CaAlSiH in No. 156 by PBEsol+D3 (remark: doubtful: the gap is so narrow that the bands may be crossed or inverted) -> calculated lowest direct band-gap energy E_dir 1.080 eV
zinc-blende ZnS in F-43m, -0.8% uniaxial strain along [111] by Stillinger-Weber (force field) -> E(ε) − E(0) 0.265 meV/atom, uniaxial normal stress (compression negative) -0.448 GPa